| Formula | Space group | System | Theory | Mean electron mass [m_e] |
|---|---|---|---|---|
| Ga6PAs5 | P3m1 | - | DFT (PBEsol) | 0.04 |
| CdSeMoO6 | - | sheet | DFT (PBEsol) | 2.03 |